1. gaseous Ni(allyl)⁻, triplet, anion of: (allyl)nickel: ωB97X-D3(BJ) zero point energy (ZPE) 1.848 eV
2. β-silicon nitride, boron on the silicon site (B$_{\mathrm{Si}}$), charge 0, spin 1/2, about Cs symmetry, nucleus: Si with 4 N at 1.72 to 1.81 Å, 1.81 Å from the atom with the most spin, mean of 2 alike: hybrid DFT (HSE06) (remark: the isotropic part lacks core polarization) isotropic HFCC of ²⁹Si 27.2 MHz, A$_{dip}$(²⁹Si) (A∥ = A$_{iso}$ + 2A_dip) 0.28 MHz